We ran r2SCAN meta-GGA on Fe2CoPt9 (space group P4/mmm) and found that its mean Bader basin volume (Fe) is 9.4 Å³, its mean Bader basin volume (Co) is 9.8 Å³ and its mean Bader basin volume (Pt) is 16.3 Å³.
We ran r2SCAN meta-GGA on Ca5In (space group P4/mmm) and found that its mean Bader basin volume (Ca) is 34.7 Å³ and its mean Bader basin volume (In) is 55.0 Å³.
We ran r2SCAN meta-GGA on Pt9In2Ga (space group P4/mmm) and found that its mean Bader basin volume (Pt) is 17.0 Å³, its mean Bader basin volume (In) is 12.7 Å³ and its mean Bader basin volume (Ga) is 10.3 Å³.
When Sr3Ga2As4 (space group C2/c) is calculated with r²SCAN+rVV10, the mean Bader basin volume (Sr) is 20.2 Å³, the mean Bader basin volume (Ga) is 16.8 Å³ and the mean Bader basin volume (As) is 36.4 Å³.